Within HSE, a Si atom (bonded to 3 N at 1.76 to 1.82 Å and 1 Si at 2.38 Å; 1.6 Å from the defect's centre; 6.0 Å into the amorphous Si3N4 from the interface) at an N vacancy (charge -1; 4.6 Å into the amorphous Si3N4 from the interface) in a stack of SiO2 film on Si3N4 (remark: one small model of the interface) is found to have an IAO-derived net atomic charge q(Si) in the ground state of 1.05 e. Within scalar-relativistic r²SCAN, a pair of neutral Mn and Ba atoms in vacuum (positive sign corresponds to δ+ on Ba, lowest electronic state obtained) is found to have an electric dipole moment at an internuclear distance of 1.3 Å of 0.34 D, an electric dipole moment at an internuclear distance of 1.4 Å of 0.45 D, an electric dipole moment at an internuclear distance of 1.5 Å of 0.62 D, an electric dipole moment at an internuclear distance of 1.6 Å of 0.95 D, an electric dipole moment at an internuclear distance of 1.8 Å of 5.35 D and an electric dipole moment at an internuclear distance of 2 Å of 5.60 D. nitrogen substituting for oxygen in amorphous InGaZnO4 with a low density of 4.75 g/cm³ (O site with Ga–O = 1.83 Å, Zn–O = 2.00 Å and In–O = 2.06 Å before defect formation) was studied in r²SCAN (remark: a learned potential made the glass; not checked against measurements, and a related check on crystals missed; one site in one model), where its (-1/+1) defect level above the top of the valence band equals 0.81 eV. the reaction SiH2OCH3* → SiHOCH3* + H* on Si-terminated ZrSi2(021) (axes c < a < b) was studied in rev-vdW-DF2 (remark: not checked against measurements), where its ΔE of reaction with adsorbates at infinite separation equals -0.09 eV. Ga2InAu2 (space group P6_3/mmc, No. 194) was studied in LAK (remark: not checked against measurements), where its product of bulk resistivity and electron mean free path for current along a, with constant mean free path equals 10.5 ×10⁻¹⁶ Ω m², its ρ₀λ product along c (constant mean free path approximation) equals 20.4 ×10⁻¹⁶ Ω m² and its product of bulk resistivity and electron mean free path, averaged over current directions, with constant mean free path equals 12.5 ×10⁻¹⁶ Ω m². Within ωB97M-V/C-PCM//B3LYP-D4, the aqueous cleavage of the Si-O bond of Si(OH)3-OCH3 (a cluster model of deposited SiO2) by HF with H3O⁺ (extra explicit H2O: 3, etchant: 1 mol/L, preassociated, mechanism: associative) (remark: this method missed its lab check; the change with temperature is unreliable) is found to have a log10 k (Eyring, per bond, k in s⁻¹, 80 °C, 1 M preassociated etchant) of 2.1. Within LAK on r²SCAN geometries, an In atom (bonded to 5 O at 2.05 to 2.47 Å) in a-InGaZnO (In:Ga:Zn = 4:1:1) (defect-free, melt-quenched sample 3) (remark: such values missed their lab check, which had only other elements; a learned potential made the glass) is found to have a QCC C_Q for In-115 of -247 MHz. Within transition-state theory on rev-vdW-DF2//r²SCAN+rVV10, the reaction [CHO2]* + Hf(NMe2)4 → NMe2* + [CHO2]Hf(NMe2)3* (Hf(NMe2)4 = tetrakis(dimethylamido)hafnium) at a full inhibitor layer of HCOOH (bound by HCOOH → CHO2* + ½ H2; 7.6 per nm²) on pristine Ru(0001) (10 Pa gas pressure, 1.57 nm² cell) (remark: not checked against measurements; an inhibitor lifts off the surface, over an unknown barrier; includes a rearrangement of the surface; with estimated vibrations) is found to have a log10 of the net rate per site in s⁻¹ at 150 °C, for this reaction in the absence of competing ones of -24.0, a log10 of the net rate per site in s⁻¹ at 250 °C, for this reaction in the absence of competing ones of -20.7 and a log10 of the net rate per site in s⁻¹ at 350 °C, for this reaction in the absence of competing ones of -18.4. An H atom (neighbours In at 1.96 Å (which has 5 O), In at 2.03 Å (5 O); nearest O at 2.72 and 2.75 Å) at interstitial H (charge -1; as H on metal; nearest metals In at 2.0 Å, In at 2.0 Å, In at 2.8 Å, In at 2.9 Å and In at 3.0 Å) in a-InGaZnO (In:Ga:Zn = 3:1:1) was studied in HSE06 on r²SCAN geometries (remark: such values missed their lab check, which had only other elements; a learned potential made the glass; usually not the lowest form at this charge; includes a lasting rearrangement of the glass), where its C_Q(²H) equals 0.049 MHz and its ηQ equals 0.13. Within PBE0-D3(BJ)/SMD//B3LYP-D4 with no outer waters, the aqueous equilibrium [Mg(H2O)6]²⁺ + C2H6O7P2²⁻ ⇌ [Mg(C2H6O7P2)(H2O)4] + 2 H2O (ligand, in any protonation state: 1-hydroxyethane-1,1-diphosphonate) (remark: the same calculation in ωB97M-V/SMD missed its lab check; the method's mean absolute error on like measurements is 8.8 log units) is found to have a log K for binding at 25 °C of 13.4. the H-transfer step from adsorbed CHC(O)CH2O to the Cu(111) surface, CHC(O)CH2O* → CHC(O)CHO* + H* was studied in RPBE//rev-vdW-DF2 (remark: not checked against measurements), where its ΔE of reaction with adsorbates at infinite separation equals -0.24 eV. Within optB88-vdW//r²SCAN+rVV10, the reaction O-[C4H12NSi]* + Hf(OiPr)4 → O-Hf(OiPr)3* + [C4H12NSi]OiPr (Hf(OiPr)4 = tetraisopropoxohafnium) at a full inhibitor layer of bis(dimethylamino)dimethylsilane (bound by SiMe2(NMe2)2 + H* → SiC4H12N* + C2H7N; 2.1 per nm²), less one molecule per cell, on a-SiO2 slab with 4.1 surface OH per nm² (1.45 nm² supercell) (remark: not checked against measurements; one patch of a glass that a learned potential made; the reference layer relaxed to a lower form; the slab has a lower form) is found to have a ΔE_rxn (separated reactants → adsorbed products) of -1.36 eV and a reaction energy to the fully separated products, referenced to the separated reactants of -0.08 eV. A native Hf interstitial in baddeleyite-type hafnium dioxide (-1 charge state, S = 1/2, symmetry close to C1) was studied in PBEsol on HSE06 geometries, where its total net spin on hafnium atoms equals 0.67 electrons and its total net spin on oxygen atoms equals 0.33 electrons. surface decomposition of OSiO* to SiO* + O* on the Al termination of Al3Ti(110) was studied in harmonic transition-state theory on rev-vdW-DF2 (remark: this method missed its lab check on barriers; the surface itself rearranges), where its log10 k_fwd (s⁻¹) at 200 °C equals 9.6, its log10 k_fwd (s⁻¹) at 300 °C equals 10.3 and its log10 k_fwd (s⁻¹) at 400 °C equals 10.8. An In atom (neighbours O at 2.03, 2.06, 2.23, 2.29, 2.31 and 2.35 Å; nearest metal Zn at 2.99 Å; 2.68 Å from the defect) at interstitial H (charge +1; as a hydroxyl; nearest metals In at 2.7 Å, In at 2.7 Å, In at 2.8 Å, In at 3.2 Å and Ga at 3.4 Å) in a-InGaZnO (In:Ga:Zn = 2:1:1) was studied in LAK ΔSCF on r²SCAN geometries (remark: not checked against measurements; a learned potential made the glass; without the cell's charged background, about 0.2 eV higher per unit of positive charge), where its EB(In 3d) − ⟨EB(In 3d, defect-free film)⟩ equals 0.27 eV. Within r²SCAN ΔSCF on r²SCAN+rVV10 geometries, a surface O atom (bonded to H and Si, and to Ta of the adsorbate; donating an H bond to O; 0.1 Å below the adsorbate-free surface's top heavy atom) beside intact adsorbed TaCl5 on Si(100)-(2×1) with one OH and one H coadsorbed on each dimer in a non-alternating arrangement along the row (adsorption density 0.85 nm⁻²) (remark: its lab check passed, but had no case like this) is found to have an O 1s BE (vs. E_vac of the adsorbate-free surface, one-point calibration to experiment) of 537.26 eV.